{"formula": "Rb3SrCd2Br9", "sg": "P-3m1", "xc": "DFT-HSE06", "computed minimum direct energy gap [eV]": 3.43, "computed band gap including spin-orbit coupling [eV]": 3.28, "computed SOC-corrected minimum direct gap [eV]": 3.28}
{"formula": "monoclinic scandium oxyfluoride", "sg": "P21/c, monoclinic", "xc": "GW (G0W0 from r2SCAN)", "computed minimum direct energy gap [eV]": 7.58, "VBM quasiparticle weight Z": 0.77, "quasiparticle renormalization factor Z at the CBM": 0.79}
{"formula": "pekovite (SrSi2B2O8)", "xc": "DFT-HSE06", "computed minimum direct energy gap [eV]": 7.46, "computed band gap including spin-orbit coupling [eV]": 7.46}
{"formula": "Sn2NpTlCl8", "sg": "P-1, triclinic", "xc": "DFT-HSE06", "computed minimum direct energy gap [eV]": 3.32}
{"formula": "Cr4BeZnS8", "sg": "F-43m, cubic", "xc": "DFT-HSE06", "computed minimum direct energy gap [eV]": 2.41}
{"formula": "vanadium(IV) sulfate", "sg": "P1, triclinic", "xc": "r2SCAN+U", "computed minimum direct energy gap [eV]": 0.91}
{"formula": "CuCeF5", "sg": "C2/c, monoclinic", "xc": "DFT-HSE06", "computed minimum direct energy gap [eV]": 4.11}
{"formula": "PbSr5O6", "sg": "C2/m, monoclinic", "xc": "DFT-HSE06", "computed minimum direct energy gap [eV]": 4.22, "computed band gap including spin-orbit coupling [eV]": 3.77, "computed SOC-corrected minimum direct gap [eV]": 3.77}